compound, system, theory, remark, Ni 2p3/2 core-level shift with respect to the substrate line [eV]
"bare NiSi(010), in the setting Pnma, whose b is the shortest axis", "surface Ni atom (bonded to 4 Si, and to S of the adsorbate; 0.2 Å above the adsorbate-free surface's top heavy atom) beside reacted SF6 (split into F3S (on Ni) and 3 × F (on Si)), coverage 0.89 per nm²", PBEsol ΔSCF on r²SCAN+rVV10 geometries, "its lab check passed, but had no case like this; the thin slab distorts; the surface is metastable, as it has a lower form; other products may be lower", 0.36